Simulation summary

Al substituting for Sc at the coincidence interface of Al3Sc(111) with Ti-terminated TiN(111), substituting for Sc 3.6 Å from the interface plane, one antisite atom per 0.87 nm², matched at 1:4 surface cells, rotated by 0°, TiN strained by -3.4% and -3.4% / r2SCAN meta-GGA (remark: not checked against measurements; an idealized interface, with no sites tried inside the TiN) / solute segregation energy, referenced to a substitutional site in bulk Al3Sc (negative values favour segregation): 0.11 eV